Simulation summary

| Formula | Symmetry | Theory | ΔEf [eV/atom] |
|---|---|---|---|
| LiZrRhSn | F-43m | r2SCAN+rVV10 | -0.8 |